Computed values

Sc2GaN3 (space group Cmc21) by DFT (PBEsol) (remark: doubtful: the cell and its end members may not have kept one structure) → energy of mixing from GaN and ScN in the P63mc structure 116.9 meV/atom